Computed values

VHf2S2Se4 (space group C2) was studied in PBEsol+DMFT, where its maximum long-time d-shell magnetic moment in the paramagnetic phase equals 1.216 μB, its largest equal-time local magnetic moment of any d shell equals 2.029 μB and its mass enhancement m*/m equals 2.110.
NiCoS₂ (space group P4̄m2, #115) (+1.5% uniaxial strain parallel to [100]) was studied in PBEsol+DMFT, where its maximum long-time d-shell magnetic moment in the paramagnetic phase equals 0.505 μB, its largest equal-time local magnetic moment of any d shell equals 1.616 μB and its mass enhancement m*/m equals 1.529.
Within PBEsol+DMFT, Pt₈Ni₂ZnHg (space group I4/mmm, #139) is found to have a maximum long-time d-shell magnetic moment in the paramagnetic phase of 0.446 μB, a largest equal-time local magnetic moment of any d shell of 1.091 μB and a mass enhancement m*/m of 1.410.
Within PBEsol+DMFT, TaTiVN₃ (space group P3, #143) is found to have a maximum long-time d-shell magnetic moment in the paramagnetic phase of 0.164 μB, a largest equal-time local magnetic moment of any d shell of 1.724 μB and a mass enhancement m*/m of 1.167.
LiVTe2 (space group P63/mmc) (+1% biaxial strain in the (0001) plane) was studied in PBEsol+DMFT, where its maximum long-time d-shell magnetic moment in the paramagnetic phase equals 0.554 μB and its largest equal-time local magnetic moment of any d shell equals 2.127 μB.
Within PBEsol+DMFT, TaNb6Pd (space group Pm-3) is found to have a maximum long-time d-shell magnetic moment in the paramagnetic phase of 0.151 μB, a largest equal-time local magnetic moment of any d shell of 1.748 μB and a mass enhancement m*/m of 1.112.
V2Se (space group P4/nmm) (on the lattice of Ta2Se) was studied in PBEsol+DMFT, where its maximum long-time d-shell magnetic moment in the paramagnetic phase equals 0.561 μB, its largest equal-time local magnetic moment of any d shell equals 2.072 μB and its mass enhancement m*/m equals 1.493.
Within PBEsol+DMFT, CrB-type VB is found to have a maximum long-time d-shell magnetic moment in the paramagnetic phase of 0.085 μB, a largest equal-time local magnetic moment of any d shell of 1.764 μB and a mass enhancement m*/m of 1.175.
Within PBEsol+DMFT, ZnPtNi₂N (space group P4/mmm, #123) is found to have a maximum long-time d-shell magnetic moment in the paramagnetic phase of 0.143 μB, a largest equal-time local magnetic moment of any d shell of 1.058 μB and a mass enhancement m*/m of 1.390.
Ta3VC2 (space group Pm) was studied in PBEsol+DMFT, where its maximum long-time d-shell magnetic moment in the paramagnetic phase equals 0.113 μB, its largest equal-time local magnetic moment of any d shell equals 1.779 μB and its mass enhancement m*/m equals 1.098.
Within PBEsol+DMFT, NaVCl₃ (space group P6₃/mmc, #194) (remark: not the ground state) is found to have a maximum long-time d-shell magnetic moment in the paramagnetic phase of 2.944 μB and a largest equal-time local magnetic moment of any d shell of 3.024 μB.
Within PBEsol+DMFT, FeIr5 (space group Cmmm) (+2.4% uniaxial strain along [100]) is found to have a maximum long-time d-shell magnetic moment in the paramagnetic phase of 1.420 μB, a largest equal-time local magnetic moment of any d shell of 2.268 μB and a mass enhancement m*/m of 1.700.
Within PBEsol+DMFT, NiGe (space group P4/nmm, #129) is found to have a maximum long-time d-shell magnetic moment in the paramagnetic phase of 0.027 μB, a largest equal-time local magnetic moment of any d shell of 0.979 μB and a mass enhancement m*/m of 1.163.
Within PBEsol+DMFT, Nb₃C₂ (space group P4/mbm, #127) (fixed Nb₃B₂ cell) is found to have a maximum long-time d-shell magnetic moment in the paramagnetic phase of 0.064 μB, a largest equal-time local magnetic moment of any d shell of 1.681 μB and a mass enhancement m*/m of 1.069.
LaRhAl₄Si₂ (space group P4/mmm, #123) was studied in PBEsol+DMFT, where its maximum long-time d-shell magnetic moment in the paramagnetic phase equals 0.026 μB, its largest equal-time local magnetic moment of any d shell equals 1.078 μB and its mass enhancement m*/m equals 1.003.
infinite-layer CaCuO₂ (+0.75% uniaxial strain parallel to [110]) was studied in PBEsol+DMFT, where its maximum long-time d-shell magnetic moment in the paramagnetic phase equals 0.239 μB, its largest equal-time local magnetic moment of any d shell equals 0.793 μB and its mass enhancement m*/m equals 2.098.
Within PBEsol+DMFT, Sc₂MnCo₂Sn (space group P3̄m1, #164) is found to have a maximum long-time d-shell magnetic moment in the paramagnetic phase of 3.040 μB and a largest equal-time local magnetic moment of any d shell of 3.284 μB.
ScPdAs (space group F4̄3m, #216) was studied in PBEsol+DMFT, where its maximum long-time d-shell magnetic moment in the paramagnetic phase equals 0.009 μB and its largest equal-time local magnetic moment of any d shell equals 0.776 μB.
Within PBEsol+DMFT, Mn2CoGe (space group F-43m) is found to have a maximum long-time d-shell magnetic moment in the paramagnetic phase of 3.326 μB and a largest equal-time local magnetic moment of any d shell of 3.528 μB.
MgTiO₃ (space group C2/m, #12) (fixed MgSiO₃ cell) was studied in PBEsol+DMFT, where its maximum long-time d-shell magnetic moment in the paramagnetic phase equals 0.025 μB and its largest equal-time local magnetic moment of any d shell equals 1.228 μB.
Within PBEsol+DMFT, TaFePtPd (space group I4̄m2, #119) is found to have a maximum long-time d-shell magnetic moment in the paramagnetic phase of 1.919 μB, a largest equal-time local magnetic moment of any d shell of 2.368 μB and a mass enhancement m*/m of 3.642.
Within PBEsol+DMFT, TaCrSiC₃ (space group P3m1, #156) (fixed TaMoSiC₃ cell) is found to have a maximum long-time d-shell magnetic moment in the paramagnetic phase of 1.873 μB and a largest equal-time local magnetic moment of any d shell of 2.514 μB.
Pd₂LiSn (space group Fm3̄m, #225) was studied in PBEsol+DMFT, where its maximum long-time d-shell magnetic moment in the paramagnetic phase equals 0.004 μB, its largest equal-time local magnetic moment of any d shell equals 0.631 μB and its mass enhancement m*/m equals 1.014.
Within PBEsol+DMFT, RuCu₃ (space group Pm3̄m, #221) is found to have a maximum long-time d-shell magnetic moment in the paramagnetic phase of 0.306 μB, a largest equal-time local magnetic moment of any d shell of 1.517 μB and a mass enhancement m*/m of 1.211.